Computed values

Calculations on InGaZnO4 (R3m) with W on 6.25% of the Ga sites (7.7×10²⁰ cm⁻³) (crystal with Ga and Zn in separate layers, periodic array of neutral dopants, at the undoped r2SCAN lattice, site symmetry 3m, no spin-orbit coupling) with LAK on r2SCAN geometries (remark: not checked against measurements; another form is close in energy, and other methods may prefer it) yield a mean energy of the second-lowest minority-spin W d level in the conduction band (above the valence band edge) of 4.99 eV, a bottom of the second-lowest minority-spin W d level in the conduction band (above the valence band edge) of 4.77 eV, a top of the second-lowest minority-spin W d level in the conduction band (above the valence band edge) of 5.15 eV, a filling of the second-lowest minority-spin W d level in the conduction band of 0.0 % and a share on W of the second-lowest minority-spin W d level in the conduction band of 64 %.